First-principles data

According to r2SCAN meta-GGA, KCuF6 (R-3m) has a nearest-neighbour Cu–F distance of 1.76 Å and a nearest-neighbour K–F distance of 2.95 Å.
According to r²SCAN+U+rVV10, CsAgCuCl4 (P2_1/m) has a nearest-neighbour Cu–Cl distance of 2.19 Å, a nearest-neighbour Ag–Cl distance of 2.51 Å and a nearest-neighbour Cs–Cl distance of 3.29 Å.
According to r2SCAN meta-GGA, Fr3BeH5 (I4/mcm) has a nearest-neighbour Be–H distance of 1.48 Å and a nearest-neighbour Fr–H distance of 3.01 Å.
According to r2SCAN meta-GGA, SrCrIrP2 (I-4m2) has a nearest-neighbour Cr–P distance of 2.35 Å, a nearest-neighbour Ir–P distance of 2.35 Å and a nearest-neighbour Sr–P distance of 3.27 Å.
According to r2SCAN meta-GGA, V2FeGe (Ama2) has a nearest-neighbour V–Fe distance of 2.30 Å, a nearest-neighbour V–V distance of 2.32 Å and a nearest-neighbour Fe–Ge distance of 2.59 Å.
At the r2SCAN meta-GGA level, Ca2Pd2Sn (C2/c) shows a nearest-neighbour Pd–Sn distance of 2.70 Å and a nearest-neighbour Ca–Pd distance of 3.04 Å.
At the r2SCAN meta-GGA level, KSbClF3 (Pbca) shows a nearest-neighbour Sb–F distance of 1.96 Å, a nearest-neighbour K–F distance of 2.66 Å and a nearest-neighbour Sb–Cl distance of 3.07 Å.
At the r²SCAN+rVV10 level, Cs2Rb5O2Br3 (I4/mmm) shows a nearest-neighbour Cs–O distance of 2.69 Å, a nearest-neighbour Rb–O distance of 2.72 Å and a nearest-neighbour Rb–Br distance of 3.57 Å.
At the r2SCAN meta-GGA level, SrAg10In2 (Fmmm) shows a nearest-neighbour Ag–Ag distance of 2.78 Å, a nearest-neighbour In–In distance of 2.81 Å and a nearest-neighbour Sr–Ag distance of 3.42 Å.
According to r²SCAN+rVV10, BaSiAs2 (I-42d) has a nearest-neighbour Si–As distance of 2.36 Å and a nearest-neighbour Ba–As distance of 3.30 Å.
According to r2SCAN meta-GGA, CrSbTe (P2_13) has a nearest-neighbour Cr–Sb distance of 2.77 Å and a nearest-neighbour Cr–Te distance of 2.78 Å.
At the r2SCAN meta-GGA level, P3TeO9 (Cc) shows a nearest-neighbour P–O distance of 1.48 Å and a nearest-neighbour Te–O distance of 2.07 Å.
At the r2SCAN meta-GGA level, CuZr6N4 (Cmcm) shows a nearest-neighbour Zr–N distance of 2.22 Å and a nearest-neighbour Cu–Zr distance of 2.64 Å.
At the r2SCAN meta-GGA level, Mn2CrAl (Fm-3m) shows a nearest-neighbour Mn–Al distance of 2.66 Å and a nearest-neighbour Mn–Cr distance of 2.66 Å.
According to r2SCAN meta-GGA, Ta3Au4 (I4/mmm) has a nearest-neighbour Au–Au distance of 2.83 Å, a nearest-neighbour Ta–Au distance of 2.84 Å and a nearest-neighbour Ta–Ta distance of 2.84 Å.
According to r2SCAN meta-GGA, SrPtZnGa (R3m) has a nearest-neighbour Pt–Ga distance of 2.53 Å, a nearest-neighbour Pt–Zn distance of 2.65 Å and a nearest-neighbour Sr–Pt distance of 3.12 Å.
At the r²SCAN+rVV10 level, CsLiYCl5 (C2/c) shows a nearest-neighbour Li–Cl distance of 2.37 Å, a nearest-neighbour Y–Cl distance of 2.62 Å and a nearest-neighbour Cs–Cl distance of 3.35 Å.
According to r2SCAN meta-GGA, Ta4VMo3 (Pmmm) has a nearest-neighbour Ta–Mo distance of 2.75 Å and a nearest-neighbour Ta–V distance of 2.78 Å.
According to r2SCAN meta-GGA, Pt6BBi2 (C2/m) has a nearest-neighbour Pt–B distance of 2.24 Å and a nearest-neighbour Pt–Bi distance of 2.89 Å.
At the r²SCAN+U level, TlCeCr2O8 (C2/m) shows a nearest-neighbour Cr–O distance of 1.60 Å, a nearest-neighbour Ce–O distance of 2.38 Å and a nearest-neighbour Tl–O distance of 2.85 Å.
According to r2SCAN meta-GGA, LiY2OsO6 (P2_1/c) has a nearest-neighbour Os–O distance of 1.96 Å, a nearest-neighbour Li–O distance of 2.07 Å and a nearest-neighbour Y–O distance of 2.23 Å.
At the r²SCAN+rVV10 level, C16H30Al2N2O2 (P-1) shows a nearest-neighbour H–C distance of 1.08 Å, a nearest-neighbour C–O distance of 1.30 Å, a nearest-neighbour N–C distance of 1.32 Å and a nearest-neighbour Al–O distance of 1.81 Å.
At the r2SCAN meta-GGA level, NaCu3O2 (Ibam) shows a nearest-neighbour Cu–O distance of 1.85 Å and a nearest-neighbour Na–O distance of 2.28 Å.
At the r2SCAN meta-GGA level, MnAg2Au6 (C2/m) shows a nearest-neighbour Au–Au distance of 2.85 Å, a nearest-neighbour Mn–Au distance of 2.86 Å and a nearest-neighbour Ag–Ag distance of 2.89 Å.
At the r²SCAN+U level, KMgUCl6 (P-31c) shows a nearest-neighbour Mg–Cl distance of 2.52 Å, a nearest-neighbour U–Cl distance of 2.78 Å and a nearest-neighbour K–Cl distance of 3.15 Å.
According to r2SCAN meta-GGA, La5AuSi2 (I4/mcm) has a nearest-neighbour Si–Si distance of 2.50 Å, a nearest-neighbour La–Si distance of 3.17 Å and a nearest-neighbour La–Au distance of 3.31 Å.
According to r2SCAN meta-GGA, Pd4Au3Zn2 (C2/m) has a nearest-neighbour Pd–Zn distance of 2.70 Å and a nearest-neighbour Pd–Au distance of 2.76 Å.
At the r²SCAN+rVV10 level, Fr6Te2Se (Immm) shows a nearest-neighbour Fr–Se distance of 3.70 Å and a nearest-neighbour Fr–Te distance of 3.87 Å.
According to r²SCAN+rVV10, Rb2(HTe)(SeH) (Pm) has a nearest-neighbour H–Se distance of 1.47 Å, a nearest-neighbour H–Te distance of 1.67 Å and a nearest-neighbour Rb–H distance of 3.19 Å.
According to r2SCAN meta-GGA, ZrFe (Cmcm) has a nearest-neighbour Fe–Fe distance of 2.45 Å and a nearest-neighbour Zr–Fe distance of 2.72 Å.
At the r2SCAN meta-GGA level, WRuB (Pnma) shows a nearest-neighbour Ru–B distance of 2.12 Å and a nearest-neighbour W–B distance of 2.36 Å.
At the r2SCAN meta-GGA level, Hf2ZrCo4As4 (Pm) shows a nearest-neighbour Co–As distance of 2.31 Å, a nearest-neighbour Hf–As distance of 2.64 Å, a nearest-neighbour Hf–Co distance of 2.71 Å and a nearest-neighbour Zr–Co distance of 2.73 Å.